DFT results

crystal	symmetry	system	method	density of states within about 0.2 eV of the Fermi level [states/eV per atom]
hexagonal Mg3Au	P63/mmc	(0001) surface plane, 12.8 Å thick film	PBEsol	0.343